DFT results

hexagonal yttrium orthoaluminate in P6₃/mmc, #194 | DFT (PBE) (remark: doubtful: it includes the strain energy of another functional's geometry) | relative energy vs. the Pm-3m polymorph -78.73 meV/atom
SrZrO₃ (strontium zirconate) in Imma, #74 | WC (remark: doubtful: it includes the strain energy of another functional's geometry) | relative energy vs. the Pm-3m polymorph -51.22 meV/atom
Na₃SI in R3m, #160 | DFT (PBE) | relative energy vs. the Pm-3m polymorph 0.01 meV/atom
cubic perovskite lead titanate, Pmmm prior to relaxation | DFT (PBEsol) | relative energy vs. the Pm-3m polymorph 0.01 meV/atom